Formula, Symmetry, System, Functional, Remark, Result, experimental value
LiNO3, "R-3c, No. 167", "neutral N vacancy defect, 40-atom cell, μ_i = μ_i(pure element)", DFT (PBEsol), -, E_f 2.96 eV, -
RuCoAl2, P21, -, PET-OMat-S (machine-learned potential), -, G_H 67.65 GPa; Hill Young's modulus E_H 179.4 GPa, -
ordered Sn0.25Ge0.75Se0.5Te0.5, "Pm, No. 6", -, rVV10, -, calculated widest band gap in the vicinity of the Fermi level 0.514 eV; calculated energy gap between occupied and unoccupied states 0.514 eV, -
B1 PbSe, -, -, revPBE, -, calculated E_g 0.44 eV, band gap = 0.27 eV (halite)
rutile VO2, P42/mnm, "(100) surface, 9.2 Å film", DFT (PBE), -, surface energy 0.47 J m-2, -
K4HgP2, "R-3m, No. 166", -, r2SCAN meta-GGA, -, calculated E_g 1.35 eV, -
ordered Mg0.5Cd0.25Zn0.25O, "P3m1, No. 156", -, PBE+D3(BJ), -, calculated smallest direct gap 1.064 eV, -
PbGeSi10, "P1, No. 1", -, GFN1-xTB (tight binding), -, volume 23.6 Å³/atom, -
CuPt-ordered In0.5Ga0.5P, -, -, SevenNet-l3i5 (machine-learned potential), -, bulk modulus B 58 GPa, -
Pb5SnS3Se3, "P1, No. 1", -, DFT (PBE), -, calculated widest band gap in the vicinity of the Fermi level 0.201 eV; calculated energy gap between occupied and unoccupied states 0.201 eV, -
TiO2(B), C2/m, "neutral Ti vacancy (5-fold site), 36-atom cell", r2SCAN meta-GGA, -, net spin magnetic moment per cell 2 μ_B; largest on-site spin moment 0.406 μ_B, -
ordered GaAs0.4Sb0.6, "Imm2, No. 44", -, r2SCAN meta-GGA, -, calculated smallest direct gap 0.253 eV, -
ordered Mo0.5W0.5S2, "Cm, No. 8", "freestanding sheet, thickness 1 layer", DFT-LDA, doubtful, electron band mass 0.44 m0, -
ordered InTe0.5Se0.25S0.25, "Cm, No. 8", -, HSE06 hybrid DFT, -, calculated E_g 0.74 eV, -
NiCuAl2, Cm, "Fe substituting for Cu, 16.7% Fe", DFT (PBE), -, mean density of states in a window of roughly ±0.4 eV centred on E_F 0.338 states/eV per atom; electron spin polarization in an energy window around E_F -10.78 %; net spin magnetic moment per cell 0.970 μ_B; largest on-site spin moment 1.034 μ_B, -
InGaNAs, "P3m1, No. 156", -, DFT (PBEsol), without LO-TO splitting, highest-frequency Γ mode without LO–TO splitting 538 cm-1, -